Calculated properties

gaseous Co(vtms)(CO)2(NO) (name: dicarbonyl(nitrosyl)(vinyltrimethylsilane)cobalt) was studied in binary-encounter-Bethe (BEB) theory on G0W0 levels//ωB97X-D3(BJ) (remark: not checked against measurements; spin-contaminated), where its Maxwellian electron-impact ionization rate coefficient at Te = 2 eV equals 8.4e-16 m³/s, its Maxwellian electron-impact ionization rate coefficient at Te = 3 eV equals 6e-15 m³/s, its Maxwellian electron-impact ionization rate coefficient at Te = 5 eV equals 3.8e-14 m³/s and its Maxwellian electron-impact ionization rate coefficient at Te = 10 eV equals 2e-13 m³/s.
the aqueous cleavage of the Ge-O bond of Ge(GeH3)(OH)2-OGeH3 (a cluster model of germanium's native oxide) by F⁻ (3 further explicit waters, etchant at 1 mol/L, associative path) was studied in ωB97M-V/C-PCM//B3LYP-D4 (remark: this method missed its lab check), where its Gibbs free energy barrier at 25 °C (largest rise from the reactants or any preceding minimum) equals 59.8 kJ mol⁻¹ and its log10 of the reaction rate per bond in 1/s from the Eyring equation at 25 °C with 1 M etchant equals 2.3.
Co on Al's site in wurtzite AlN in P63mc (charge +1, 5 unpaired electrons) was studied in DFT-HSE06, where its shortest Co–N distance around Co (×3) equals 1.89 Å, its Co–N stretching force constant for the 3 nearest N neighbors equals 7.9 eV/Å², its 4th shortest Co–N interatomic distance equals 1.90 Å and its spring constant along the line from cobalt to the 4th closest nitrogen atom equals 6.9 eV/Å².
Within PBEsol on r²SCAN geometries, Bi substituted at the Ta position in non-crystalline TaB2 (avg. over sites) (remark: not checked against measurements; a learned potential made the glass; some hops differ from the host atom's; sites were chosen for an easy hop of the host's atom) is found to have an E_bind to an adjacent Ta vacancy (> 0 for attraction) of 0.75 eV.
K_{i} in InAlP2 in P-4m2 was studied in DFT-HSE06 (remark: this charge state isn't settled), where its shortest K–P separation, defect charge -1 equals 2.84 Å.
Within r²SCAN on HSE06 geometries, a F_{O}-V_{Mg} pair in MgO in Fm-3m (charge +2, spin 3/2, about C2v symmetry, nucleus: O with 5 Mg at 2.06 to 2.08 Å, 3.01 Å from the atom with the most spin, mean of 2 alike) (remark: HSE06, which gave the structure, may spread the hole too far; in a test radical the isotropic part was over 25% off the all-electron value) is found to have an a_iso(¹⁷O) of -9.80 MHz and a uniaxial hyperfine constant b of the oxygen-17 nucleus (A∥ = a + 2b) of -8.44 MHz.
Within rev-vdW-DF2, H2 adsorbed on Mo(321) precovered with 2.4 acac per nm² (1.67 nm² cell, acac: acetylacetonate) (remark: this method missed its lab check on clean surfaces; it may split as it lands; the clean surface's cell may differ in width) is found to have a coverage-induced change in adsorption energy from the clean surface (positive if weaker) of 0.07 eV.
Within RPBE//rev-vdW-DF2, the reaction Si2H6* + Cl* → SiH3SiH2* + HCl* on Ni-terminated δ-Ni2Si(100) (axes b < a < c) precovered with 5.7 Cl per nm² (cell cross-section 1.05 nm^2) is found to have a transition-state energy relative to that on the clean surface, both referenced to the gas phase of 2.25 eV.
The reaction O-H* + Si2Cl6 → O-Si(SiCl3)Cl2* + HCl (first ligand exchange; SiCl3 = trichlorosilyl) on dried amorphous SiO2, with strained, exposed Si and 1.4 free OH per nm² (slab area 1.45 nm² per cell) was studied in r²SCAN+rVV10 (remark: one patch of a glass that a learned potential made), where its new Si-O bond length in the product equals 1.61 Å.
Within RPBE//rev-vdW-DF2, the reaction Ni(Me-amd)2(g) + 4 O2(g) → Ni(s) + 4 CO2(g) + 4 HCN(g) + 7 H2(g) (Me-amd: N,N'-dimethylacetamidinate) (remark: this method missed its lab check, putting depositions too far uphill) is found to have a reaction energy (electronic) of -10.10 eV, a reaction free energy ΔG(T = 200 °C, pi = 1 bar for each gas) of -17.89 eV, a reaction free energy ΔG(T = 300 °C, pi = 1 bar for each gas) of -19.19 eV and a reaction free energy ΔG(T = 400 °C, pi = 1 bar for each gas) of -20.50 eV.
Within rev-vdW-DF2 on r²SCAN+rVV10 geometries, one N2 molecule in Si52N56H16 supercell representing Si-rich amorphous SiN:H with 13 at% H (remark: not checked against measurements; the glass is a bond-switching model; for the intact gas, which may also react with the glass) is found to have a ΔE_sol (free gas → lowest-energy site, negative if exothermic, median over 5 cells) of 0.04 eV.
A Si_{Hf}-V_{O} pair in HfSiO4 in I41/amd (charge -1, spin 1/2, about C1 symmetry, nucleus: O with 1 Si at 1.61 Å and 1 Hf at 2.02 Å, 2.54 Å from the atom with the most spin) was studied in DD-PBE0 on HSE06 geometries, where its a_iso(¹⁷O) equals -22.4 MHz, its uniaxial hyperfine constant b of the oxygen-17 nucleus (A∥ = a + 2b) equals -5.40 MHz, its CQ(¹⁷O) equals -3.35 MHz and its spin density integrated over the atom's Voronoi cell equals 0.040 electrons.
Within DFT-PBEsol, a single Ta adatom on Cu(100) under 3% of biaxial tension (remark: not checked against measurements; the adatom is metastable, as it's lower once it enters or rearranges the surface; functionals disagree on its spin) is found to have a minimum activation energy for surface diffusion by hopping of 0.821 eV and an activation barrier for atomic exchange between the adatom and the surface layer of 0.218 eV.
Within rev-vdW-DF2, an ordered monolayer of the alkene C13H24 (Si-H* + R-CH=CH2 → Si-CH2CH2R*, R = undec-10-enyl) on Si(111), with one H on each top Si atom (5.21 molecules per nm², 2 per cell) (remark: not checked against measurements) is found to have a reaction energy per molecule relative to the uncoated surface and gas-phase molecules (negative = favorable) of -1.55 eV and a grafting energy per unit area from the vapour onto the ungrafted surface (negative = favourable) of -8.1 eV/nm².
Within DFT-HSE06, a Cl_{O}-Si_{Zr} pair in m-ZrO2 (charge 0, spin 1/2, on the O site with 3 Zr at a mean 2.09 Å, about C1 symmetry, nucleus: O with 4 Zr at 2.12 to 2.31 Å, 2.12 Å from the atom with the most spin) (remark: this charge is never the stable one) is found to have a ¹⁷O A-tensor eigenvalue of smallest magnitude of 6.49 MHz, a principal component of A(¹⁷O) with the second-largest magnitude of 8.97 MHz, a principal component of A(¹⁷O) with the largest absolute value of -11.7 MHz and a core-polarization contribution to the ¹⁷O isotropic hyperfine coupling constant of 3.03 MHz.
Pd_{C} in 4H-SiC in P63mc (4H, hex. C lattice site, uncharged, 1E+20 defects/cc) was studied in r²SCAN + T-matrix and Boltzmann transport (remark: this method missed its lab check), where its κ_lat perpendicular to c at 300 K equals 142 W/mK and its lattice thermal conductivity along the c axis at 300 K equals 128 W/mK.
Within r²SCAN+rVV10, the reaction OH* + N2H4 → NHNH2* + H2O (surface group's replacement) on hydroxylated (0001) slab of hexagonal La2O3 bearing 10.0 OH per square nanometer of surface (periodic surface cell, 1.20 nm²) is found to have a length of the newly formed La-N bond in the product of 2.57 Å.
Within HISS, Y_{Ti} in rutile TiO2 in P42/mnm (total magnetic moment 1 μB for q = 0 and 0 μB for q = -1) (remark: depends on the cell's size; such barriers missed their lab check, and real ones can be far lower) is found to have a classical barrier for electron capture at charge state 0 (configuration-coordinate diagram) of 0.60 eV.
gaseous Hf(GeH3)(NMe2)3 (name: tris(dimethylamido)(germyl)hafnium) was studied in B2GP-PLYP-D3(BJ)//ωB97X-D3(BJ) (remark: not checked against measurements; the ion is at best metastable), where its E(neutral) − E(anion) at the anion's equilibrium geometry equals 0.45 eV.
Within PBEsol ΔSCF on r²SCAN+rVV10 geometries, a surface N atom (bonded to H and 2 Si; 0.4 Å below the adsorbate-free surface's top heavy atom; one of 3 alike) beside reacted SiMe4 (split into C4H9Si (on Si) and 3 × H (on N)) on clean β-Si3N4(0001) surface (adsorbed at an areal density of 0.67/nm²) (remark: its lab check passed, but had no case like this; the surface is metastable, as it has a lower form; other products may be lower) is found to have a N 1s core-level binding energy (CLBE, from the surface's pre-adsorption vacuum level, aligned to one measured peak) of 403.30 eV and a ΔBE(N 1s) vs. the substrate peak of 0.49 eV.
the reaction CCHCH2O* → CH2CHC* + O* on Pt(111) was studied in rev-vdW-DF2, where its dTS(C-O), breaking bond equals 2.19 Å, its imaginary frequency of the transition state (magnitude, rigid slab) equals 264 cm⁻¹, its net QTAIM charge on the adsorbate in the transition state equals -0.64 e and its zero-point energy correction to the forward activation energy equals -0.06 eV.
A Cl atom (bonded to Ta, and to W of the surface; one of 2 alike) of intact adsorbed TaCl5 on bare W(110) (coverage 0.88 per nm²) was studied in RPBE ΔSCF on r²SCAN+rVV10 geometries (remark: its lab check passed, but had no case like this; partly dissociated, with a bond stretched by over 18%; at best metastable, as a reacted form is lower), where its BE(Cl 2p3/2) relative to the Fermi edge with single-line experimental calibration equals 199.26 eV.
Within DFT-r2SCAN, an O atom (bonded to 3 Ga; 2.89 Å from the defect) at an O vacancy holding two H (charge +2; as one H on metal and a hydroxyl; the missing O was bonded to 2 Ga and 1 Zn; nearest metals Zn at 1.7 Å, Ga at 1.8 Å, Ga at 3.0 Å, Ga at 3.1 Å and Ga at 3.6 Å) in amorphous Ga-Zn-O with Ga:Zn = 1:1 (remark: not checked against measurements; a learned potential made the glass; includes a lasting rearrangement of the glass; without the cell's charged background, about 0.2 eV higher per unit of positive charge; with the core hole its sign may differ) is found to have an O 1s binding energy shift in the initial-state approximation, relative to the O mean in the pristine film of 0.53 eV and an O 1s BE shift (initial state only, same atom, defective minus pristine) of 0.17 eV.
A V_{As}-H_{i} pair in B3 AlAs (charge +2, atom: Al with 1 H at 1.66 Å and 3 As at 2.46 to 2.47 Å, 1.7 Å from the defect) was studied in DFT-r2SCAN, where its ground-state q_Bader(Al) equals 2.04 e and its Al Bader charge variation ΔQ with respect to the perfect lattice equals 0.05 e.